## diamond cubic Si [Fd-3m], Au_Si-S_Si, charge -1, atom: Au with 3 Si at 2.34 Å and 1 S at 2.73 Å, part of the defect
PBEsol ΔSCF on r2SCAN geometries results
remark: such values missed their lab check, which had only other elements; the reference defect: the ground state's spin is unsure; one k-point can split like atoms by about 0.3 eV; the frozen core may make Au's shifts too large; less sure, as charge may have moved towards the hole
Au 4f core-level binding energy shift relative to substitutional Au on the Si site in charge state -1: -0.78 eV